Simulation summary

With PET-MAD-S 1.6 (machine-learned potential), we obtain for Mg₂CdY₃Cu₃ in Amm2 an incompressibility of 57 GPa.

Calculations on MnFeGa in I4mm with PET-OMat-S (machine-learned potential) (remark: without LO-TO splitting) yield a highest phonon wavenumber at q = 0 (without LO–TO splitting) of 311 1/cm.